DFT results

Cd6S5Se (P31m)
functional: PET-OMat-S (machine-learned potential)
remark: without LO-TO splitting
maximum zone-center phonon frequency (no LO-TO splitting): 275 1/cm

BeCd₂Zn₂Te₅ (R3m, no. 160), with the lattice vectors of BeHg₂Zn₂Te₅
functional: PET-OMat-S (machine-learned potential)
remark: without LO-TO splitting
maximum zone-center phonon frequency (no LO-TO splitting): 460 1/cm

Ta3AlC2 (P63/mmc), +1% uniaxial strain along [0001]
functional: PET-OMAD-S (machine-learned potential)
remark: without LO-TO splitting
maximum zone-center phonon frequency (no LO-TO splitting): 653 1/cm

Cs2SrI3Cl (Immm), on the lattice of Cs2CaI3Cl
functional: DFT (PBEsol)
remark: without LO-TO splitting
maximum zone-center phonon frequency (no LO-TO splitting): 324 1/cm

ordered InAs₀.₂Sb₀.₈ (R3m, no. 160)
functional: DFT (PBEsol)
remark: without LO-TO splitting
maximum zone-center phonon frequency (no LO-TO splitting): 203 1/cm

AgInSnO₄ (I4̄, no. 82)
functional: SevenNet-0 (machine-learned potential)
remark: without LO-TO splitting
maximum zone-center phonon frequency (no LO-TO splitting): 658 1/cm

Ba₂Y₂O₅ (C2/m, no. 12), -3% strain applied along the [100] axis
functional: r2SCAN meta-GGA
remark: without LO-TO splitting
maximum zone-center phonon frequency (no LO-TO splitting): 521 1/cm

GaScInN₃ (P2/m, no. 10)
functional: DFT (PBEsol)
remark: without LO-TO splitting
maximum zone-center phonon frequency (no LO-TO splitting): 640 1/cm

MgPb₄S₅ (R3m, no. 160)
functional: r2SCAN meta-GGA
remark: without LO-TO splitting
maximum zone-center phonon frequency (no LO-TO splitting): 361 1/cm

Hf₂GaC (R3̄m, no. 166), +1.5% axial strain along [112̄0] at fixed cross-section
functional: r2SCAN meta-GGA
remark: without LO-TO splitting
maximum zone-center phonon frequency (no LO-TO splitting): 589 1/cm

ordered In₀.₆Ga₀.₂Al₀.₂As (Imm2, no. 44)
functional: PET-OMAD-S (machine-learned potential)
remark: without LO-TO splitting
maximum zone-center phonon frequency (no LO-TO splitting): 346 1/cm

YAgIn₅ (P4/mmm, no. 123)
functional: PET-OMAD-S (machine-learned potential)
remark: without LO-TO splitting
maximum zone-center phonon frequency (no LO-TO splitting): 166 1/cm

PtCu3 (C2/m)
functional: r2SCAN meta-GGA
remark: without LO-TO splitting
maximum zone-center phonon frequency (no LO-TO splitting): 247 1/cm

Pb₂CdI₆ (P3̄1m, no. 162), ε_biax = -0.75% in the (0001) plane
functional: PET-OMAD-S+D3(BJ) (machine-learned potential)
remark: without LO-TO splitting
maximum zone-center phonon frequency (no LO-TO splitting): 126 1/cm

ordered CeMnSi₀.₂₅Ge₀.₇₅ (I4mm, no. 107), under an applied pressure of 15 GPa
functional: MACE-MPA-0 (machine-learned potential)
remark: without LO-TO splitting
maximum zone-center phonon frequency (no LO-TO splitting): 390 1/cm

ordered Hg₀.₅Zn₀.₅S₀.₅Se₀.₅ (R3m, no. 160), ε_biax = -1.5% in the (0001) plane
functional: r2SCAN meta-GGA
remark: without LO-TO splitting
maximum zone-center phonon frequency (no LO-TO splitting): 299 1/cm